## AgNi4Sn in F-43m, cubic
DFT-PBEsol results
remark: without LO-TO splitting
top optical phonon: 360 cm-1

## Al6Cu2PtRu3 in I4mm, tetragonal
LAK results
remark: doubtful: it includes the strain energy of another functional's geometry
energy of mixing from Ru2CuAl3 and Pt2CuAl3 in the P4/mmm structure: -30.25 meV/atom